DFT results

[r2SCAN+D3(BJ)] HfS3 (space group P21/m), +3% uniaxial strain along [100]: mean electron mass = 0.64 electron masses